We ran PBEsol on Zn substituting for Al in TiTaAlC (P-3m1) (1 in 8) and found that its density of states within about 0.4 eV of the Fermi level is 0.338 states/eV per atom.